Calculated properties

Crystal, Symmetry, System, Method, Lowest optical phonon at the zone centre (negative if imaginary) [cm⁻¹]
ordered Si0.5Ge0.5, P3m1, uniaxially strained by +0.75% along [0001], Tersoff (force field), 56.25